Computed values

C54 TiSi2(001) / 3 atomic planes of N-terminated rock-salt TiN(111) / bcc Mo(110) junction, bottom/middle/top, coincidence cell of 7:18:20 surface cells, strained by ≤ 3.1%, close-packed rows at 15° (middle vs bottom) and 0° (top vs middle), c > b > a / PBEsol + Landauer transport (remark: the same calculation in r2SCAN missed its lab check on sharp joins of pure metals; an idealized interface; may not be converged) / specific resistance 3.45 fΩ m² / mean electron reflection probability (incident from the lower TiSi2) 60.1 % / mean electron reflection probability (incident from the upper Mo) 82.9 % / Landauer conductance per area 0.2075 ×10¹⁵ S/m²
(42-61) twin boundary of MoP with the WC structure / PBEsol + Landauer transport (remark: the same calculation in r2SCAN missed its lab check on pure metals' clean boundaries) / specific resistance 2.66 fΩ m² / mean electron reflection probability 62.5 % / Landauer conductance per area 0.2347 ×10¹⁵ S/m²
Σ25 (534)[11-2] symmetric tilt grain boundary in CsCl-type RhAl / r2SCAN + Landauer transport (remark: this method missed its lab check on pure metals' clean boundaries) / specific resistance 2.97 fΩ m² / mean electron reflection probability 55.6 % / Landauer conductance per area 0.1872 ×10¹⁵ S/m²
Al-rich antiphase boundary on (1 0 1) with displacement vector 1/2[1 -1 0] in L12 Al3Li / PBEsol + Landauer transport (remark: the same calculation in r2SCAN missed its lab check on pure metals' clean boundaries) / specific resistance 0.311 fΩ m² / mean electron reflection probability 22.7 % / Landauer conductance per area 0.7317 ×10¹⁵ S/m²
[1-210](30-34) symmetric tilt GB (tilt axis, then GB plane) in hcp Ru / LAK + Landauer transport (remark: the same calculation in r2SCAN missed its lab check) / specific resistance 0.448 fΩ m² / mean electron reflection probability 43.0 % / Landauer conductance per area 0.9597 ×10¹⁵ S/m²
Σ83 (119)[1-10] symmetric tilt grain boundary in fcc Au / PBEsol + Landauer transport (remark: the same calculation in r2SCAN missed its lab check; may include another fault beside the boundary; a lower structure may exist; may depend on the cell's size) / specific resistance 0.152 fΩ m² / mean electron reflection probability 11.7 % / Landauer conductance per area 0.7708 ×10¹⁵ S/m²
the CsCl-type IrAl(110) / C11b WSi2(110) junction, listed from the bottom up, matched at 11:8 surface cells, strained by up to 1.9%, each crystal's close-packed rows turned from the last one's by 13° / PBEsol + Landauer transport (remark: the same calculation in r2SCAN missed its lab check on sharp joins of pure metals; an idealized interface; sensitive to the cell, as the crystal has few channels) / specific resistance 20.1 fΩ m² / mean electron reflection probability (incident from the lower IrAl) 88.2 % / mean electron reflection probability (incident from the upper WSi2) 70.6 % / Landauer conductance per area 0.03952 ×10¹⁵ S/m²
Σ11 (554)/(-1-18)[1-10] asymmetric tilt grain boundary in bcc W / PBEsol + Landauer transport (remark: the same calculation in r2SCAN missed its lab check) / specific resistance 1.71 fΩ m² / mean electron reflection probability (incident from the (554) grain) 61.1 % / mean electron reflection probability (incident from the (-1-18) grain) 62.4 % / Landauer conductance per area 0.3607 ×10¹⁵ S/m²
CsCl-type NiAl(110) / 6 atomic planes of Ta-terminated anti-CdI2-type Ta2N(0001) / CsCl-type NiAl(110) junction, stack listed bottom to top, 8:11:8 surface unit cells, maximum strain 3.2%, twist between close-packed rows of successive crystals 8° then 8° / r2SCAN + Landauer transport (remark: this method missed its lab check on sharp joins of pure metals; an idealized interface) / specific resistance 2.22 fΩ m² / mean electron reflection probability 69.6 % / Landauer conductance per area 0.3140 ×10¹⁵ S/m²
the Σ33 (714)[11-2] symmetric tilt grain boundary in CsCl-type NiAl / PBEsol + Landauer transport (remark: the same calculation in r2SCAN missed its lab check on pure metals' clean boundaries) / specific resistance 0.657 fΩ m² / mean electron reflection probability 40.3 % / Landauer conductance per area 0.6138 ×10¹⁵ S/m²
the Σ15 (5-12)[11-2] symmetric tilt grain boundary in fluorite CoSi2 / r2SCAN + Landauer transport (remark: this method missed its lab check on pure metals' clean boundaries; a lower structure may exist) / specific resistance 1.84 fΩ m² / mean electron reflection probability 59.5 % / Landauer conductance per area 0.3239 ×10¹⁵ S/m²
[1-210](10-11) symmetric tilt GB (tilt axis, then GB plane) in hcp Zr / PBEsol + Landauer transport (remark: the same calculation in r2SCAN missed its lab check) / specific resistance 2.37 fΩ m² / mean electron reflection probability 56.3 % / Landauer conductance per area 0.2373 ×10¹⁵ S/m²
fcc Ir(111) / Mo-terminated A15 Mo3Si(001) junction, lower crystal first, 15:4 ratio of surface cells, max. strain 1.1%, 14° between close-packed directions of adjacent crystals / PBEsol + SOC + Landauer transport (remark: the same calculation in r2SCAN missed its lab check on sharp joins of pure metals; an idealized interface; may not be converged) / specific resistance 1.43 fΩ m² / mean electron reflection probability (incident from the lower Ir) 76.5 % / mean electron reflection probability (incident from the upper Mo3Si) 45.9 % / Landauer conductance per area 0.4267 ×10¹⁵ S/m²
junction of two fcc Rh(001) electrodes with 15.6 O atoms per nm² between them, sequence from the lowest layer up, close-packed atomic rows parallel to each other / PBEsol + Landauer transport (remark: the same calculation in r2SCAN missed its lab check on sharp joins of pure metals; an idealized interface) / specific resistance 0.584 fΩ m² / mean electron reflection probability 57.9 % / Landauer conductance per area 0.9916 ×10¹⁵ S/m²
the Σ3 (771)/(113)[1-10] asymmetric tilt grain boundary in fcc Cu / PBEsol + Landauer transport (remark: the same calculation in r2SCAN missed its lab check) / specific resistance 0.0950 fΩ m² / mean electron reflection probability (incident from the (771) grain) 11.2 % / mean electron reflection probability (incident from the (113) grain) 8.56 % / Landauer conductance per area 1.040 ×10¹⁵ S/m²
fcc Ir(111) / 7 atomic planes of N-terminated WC-type TaN(0001) / fcc Ir(111) junction, stack listed bottom to top, 16:13:16 surface unit cells, maximum strain 1.8%, twist between close-packed rows of successive crystals 14° then 14°, leads twinned / LAK + Landauer transport (remark: the same calculation in r2SCAN missed its lab check on sharp joins of pure metals; an idealized interface) / specific resistance 13.3 fΩ m² / mean electron reflection probability 96.1 % / Landauer conductance per area 0.07243 ×10¹⁵ S/m²
the fcc Rh(111) / about 10 Å of melt-quenched W2C / fcc Rh(111) junction, the lowest in energy of 3 small samples, listed from the bottom up, close-packed rows parallel, the two leads aligned / r2SCAN + Landauer transport (remark: this method missed its lab check on sharp joins of pure metals; a learned potential made the glass; it has moments that may be an artifact) / specific resistance 2.47 fΩ m² / mean electron reflection probability 84.6 % / Landauer conductance per area 0.3419 ×10¹⁵ S/m²
Σ29 (520)[001] symmetric tilt grain boundary in rock-salt TiN / r2SCAN + Landauer transport (remark: this method missed its lab check on pure metals' clean boundaries; may not be converged) / specific resistance 1.53 fΩ m² / mean electron reflection probability 64.9 % / Landauer conductance per area 0.4228 ×10¹⁵ S/m²
Σ53 (720)[001] symmetric tilt grain boundary in fcc Ir / r2SCAN + Landauer transport (remark: this method missed its lab check; may not be converged) / specific resistance 0.808 fΩ m² / mean electron reflection probability 62.2 % / Landauer conductance per area 0.7701 ×10¹⁵ S/m²
[1-210](10-11) symmetric tilt GB (tilt axis, then GB plane) in hcp Os / LAK + Landauer transport (remark: the same calculation in r2SCAN missed its lab check) / specific resistance 0.362 fΩ m² / mean electron reflection probability 31.9 % / Landauer conductance per area 0.8800 ×10¹⁵ S/m²
Σ49 (9-14)[11-2] symmetric tilt grain boundary in bcc Nb / PBEsol + Landauer transport (remark: the same calculation in r2SCAN missed its lab check; a lower structure may exist) / specific resistance 0.753 fΩ m² / mean electron reflection probability 59.2 % / Landauer conductance per area 0.7854 ×10¹⁵ S/m²
L12 Al3Sc(111) / 3 atomic planes of Ta-terminated rock-salt TaN(111) / L12 Al3Sc(111) junction, written from the bottom layer up, lattice-matched with 4:13:4 surface cells, strains up to 2.1%, close-packed rows misoriented by 14° at the lower interface and 14° at the upper, upper lead in the same crystal orientation as the lower / r2SCAN + Landauer transport (remark: this method missed its lab check on sharp joins of pure metals; an idealized interface) / specific resistance 2.43 fΩ m² / mean electron reflection probability 56.6 % / Landauer conductance per area 0.2332 ×10¹⁵ S/m²
the bcc W(110) / 1 atomic plane of bcc Mo(110) / bcc W(110) junction, listed from the bottom up, strained by up to 0.4%, close-packed rows parallel / PBEsol + SOC + Landauer transport (remark: the same calculation in r2SCAN missed its lab check on sharp joins of pure metals; an idealized interface) / specific resistance 0.157 fΩ m² / mean electron reflection probability 10.5 % / Landauer conductance per area 0.6666 ×10¹⁵ S/m²
the bcc Mo(110) / 7.1 F atoms per nm² / bcc Mo(110) junction, listed from the bottom up, close-packed rows parallel / LAK + Landauer transport (remark: the same calculation in r2SCAN missed its lab check on sharp joins of pure metals; an idealized interface) / specific resistance 0.813 fΩ m² / mean electron reflection probability 47.6 % / Landauer conductance per area 0.5853 ×10¹⁵ S/m²